Computed values

r2SCAN gives Sc7Ga3N2 (space group Cmmm) (remark: metallic, and in good metals electrons carry most of the heat) a Pugh's ratio B/G of 1.42, a longitudinal sound velocity v_L of 6.67 km s⁻¹, a v_t of 4.02 km s⁻¹, a mean sound speed of 4.44 km s⁻¹, a Debye characteristic temperature of 513 K and an amorphous limit of the lattice thermal conductivity of 1.2 W/(m·K).
r2SCAN predicts that CdScPuO6 (space group P-31c, No. 163) has a m_h (∥ ab) of 2.5 m_e and a hole effective mass along c of 3.1 m_e.
r2SCAN + spin-orbit coupling gives PtCrSbO6 (space group P4_2nm, No. 102) an orbital magnetic moment of chromium with spins along c of -0.014 μB and a m_orb(Cr) for M ∥ a of -0.025 μB.
r2SCAN+rVV10 predicts that Na2YNpSe4 (space group P2/m, No. 10) has a number of electrons in occupied 4d states per Y atom of 1.8, a number of electrons in occupied 6d states per Np atom of 2.0, a number of electrons in occupied 5f states per Np atom of 4.2, a barycentre of the filled part of the Np 5f band referenced to the valence band edge E_v of -0.78 eV, a number of electrons in occupied 4p states per Se atom of 4.8 and a barycentre of the filled part of the Se 4p band referenced to the valence band edge E_v of -3.07 eV.
r2SCAN+rVV10 shifted to the HSE06 gap gives SO2F2 (space group P4_12_12, No. 92) a direct optical absorption onset E_onset at 1 μm⁻¹ of 8.57 eV, a calculated energy difference ΔE (absorption onset minus band gap) of 0.24 eV, a direct optical absorption onset E_onset at 10 μm⁻¹ of 9.98 eV, an α_direct at λ = 589 nm of 0.00 per μm and an ideal solar cell efficiency η (thickness L = 0.5 μm, direct absorption) of 0.0 %.
r2SCAN+rVV10 gives LaIn2Bi (space group P4/mmm, No. 123) a mean La Bader volume of 23.7 Å^3, a mean In Bader volume of 27.6 Å^3 and a mean Bi Bader volume of 33.6 Å^3.
r2SCAN gives K2PtF8 (space group C2/m, No. 12) a mean K Bader volume of 19.3 Å^3, a mean Pt Bader volume of 11.2 Å^3 and a mean F Bader volume of 16.5 Å^3.
r2SCAN+rVV10 gives Na2PoO2(OH)4 (space group C2/c) a hole effective mass at 20 degrees from the crystallographic c direction of 5.3 m_e and a hole effective mass m_h* at 20° from the (100) normal of 31 m_e.
r2SCAN+rVV10 predicts that ordered LaBr2.5Cl0.5 (space group Pm, No. 6) has an energy above the hull (EAH) of 4 meV per atom, an E_coh per atom of 4.54 eV per atom and a crystal density of 4.91 g/cm³.
r2SCAN+rVV10 gives C4H8MgN2O8S (space group P-1, No. 2) an energy above the hull (EAH) of 133 meV per atom, an E_coh per atom of 4.62 eV per atom and a crystal density of 1.84 g/cm³.
r2SCAN gives YIrB (space group P-6m2) an Ir–B nearest-neighbor distance of 2.11 Å and an Y–B nearest-neighbor distance of 3.02 Å.
r2SCAN gives CaCN2 (space group Pnma, No. 62) a number of electrons in occupied 2p states per C atom of 1.9, a barycentre of the filled part of the C 2p band referenced to the valence band edge E_v of -4.62 eV, a number of electrons in occupied 2p states per N atom of 4.1 and a barycentre of the filled part of the N 2p band referenced to the valence band edge E_v of -2.91 eV.
r2SCAN predicts that V5Rh6Zn (space group Immm) has a mean atomic volume of 13.5 Å^3/atom.
r2SCAN predicts that HfTi6Sn (space group Amm2, No. 38) has a density of states at the Fermi level with spin-orbit coupling of 0.76 per eV per atom.
r2SCAN gives SrZnGa2Sn (space group Imm2) a density of states at the Fermi level with spin-orbit coupling of 0.18 per eV per atom.
r2SCAN gives LaFe2C3 (space group Cmcm, No. 63) a number of electrons in occupied 2p states per C atom of 3.2 and a centroid of the occupied C 2p PDOS (E_F = 0) of -4.61 eV.
r2SCAN gives YAg7Ga5 (space group Imm2, No. 44) an unscreened plasma energy of the conduction electrons of 4.38 eV, a minimum unscreened ħω_p over polarizations of 4.18 eV, an energy of the lowest-lying plasmon of 10.91 eV, a Q_LSP (−ε′/ε″) at 633 nm of 0.74, a solar absorptivity of the opaque material of 29 % and a visible transmittance T_vis at a film thickness of 10 nm of 20 %.
r2SCAN gives Y2Nb4Al3N3 (space group C2/c, No. 15) a worst-axis resistivity scaling figure of merit ρ_0 × λ of 32.3 ×10⁻¹⁶ Ω m².
r2SCAN+rVV10 gives Cs2PaI8 (space group C2/m, No. 12) a current spin polarization of -3 %.
r2SCAN+rVV10 predicts that Gd2(C3H2O6)3·6H2O (space group R32, No. 155) has a VBM offset between the two spin channels of 0.01 eV and a spin splitting between the conduction band edges of 0.13 eV.
r2SCAN predicts that ZrTi2Te (space group Cmcm, No. 63) has a plasma frequency of 2.95 eV, an rms Fermi velocity ⟨v_F²⟩^(1/2) of 3.40 ×10⁵ m/s, a figure of merit ρ_0λ of 20.3 ×10⁻¹⁶ Ω m², a lowest free-carrier plasma energy of 2.35 eV, a maximum plasma frequency of 3.31 eV and a ρλ along the most favorable axis of 16.8 ×10⁻¹⁶ Ω m².
r2SCAN gives Mg3Pt2Ag (space group P4/mmm, No. 123) an absorptive part of the interband relative permittivity at 0.5 eV of 84, an absorptive part of the interband relative permittivity at 0.75 eV of 47, an absorptive part of the interband relative permittivity at 1 eV of 31, an absorptive part of the interband relative permittivity at 1.25 eV of 18, an absorptive part of the interband relative permittivity at 1.5 eV of 17 and an absorptive part of the interband relative permittivity at 2 eV of 11.
r2SCAN gives CaPt2ZnGa (space group I-4m2, No. 119) a number of electrons in occupied 4p states per Ga atom of 2.5 and a centroid of the occupied Ga 4p PDOS (E_F = 0) of -3.83 eV.
r2SCAN gives BiAsO3 (space group P2_1/c, No. 14) an As–O nearest-neighbor distance of 1.75 Å and a Bi–O nearest-neighbor distance of 2.14 Å.
HSE06 predicts that SnMoO2 (space group P2/c, No. 13) has a largest magnitude of the magnetisation integrated over one Mo-centred atomic sphere of 1.69 μB.
r2SCAN+rVV10 gives CuC10N2H6I4Cl2 (space group P-1, No. 2) an effective electron mass at 15° to the a* axis of 4.5 m_e, an effective electron mass at 14° to the [011] direction of 10 m_e and an effective electron mass at 7° to the [01−1] direction of 23 m_e.
r2SCAN gives Mg2CrN3 (space group Cmc2_1, No. 36) a number of electrons in occupied 3d states per Cr atom of 4.2, a barycentre of the filled part of the Cr 3d band referenced to the valence band edge E_v of -3.95 eV, a number of electrons in occupied 2p states per N atom of 4.5 and a barycentre of the filled part of the N 2p band referenced to the valence band edge E_v of -3.53 eV.
r2SCAN predicts that HfNbCu (space group P4/nmm, No. 129) has a ΔH_f of -0.10 eV per atom.
r2SCAN predicts that RbLuF4 (space group Cmcm) has a mean Bader effective charge Q_B of Rb of 0.92 e, a mean Bader effective charge Q_B of Lu of 2.36 e and a mean Bader effective charge Q_B of F of -0.82 e.
r2SCAN+rVV10 gives Ba4Sb2O (space group P2_1/m, No. 11) a Ba–O nearest-neighbor distance of 2.41 Å and a Ba–Sb nearest-neighbor distance of 3.40 Å.
r2SCAN predicts that YRh2Pd3 (space group Cmmm) has a C44 of 57.5 GPa, a C55 of 68.1 GPa and a C66 of 67.3 GPa.
r2SCAN predicts that SnTaNbO6 (space group Cm) has an in-plane electron mass of 0.95 m_e, a DOS effective mass m_d* of the conduction band of 1.7 m_e, an effective conduction band density of states (300 K) of 5.5e+19 cm^-3, an E_CB2 − E_CB1 of 0.56 eV, an effective mass (holes) of 2.7 m_e and an intralayer hole effective mass of 3.6 m_e.